DFT results

When rhombohedral I8K3Li3Mg (R-3m) is calculated with r2SCAN+rVV10, the V/N is 35.3 Å³ per atom.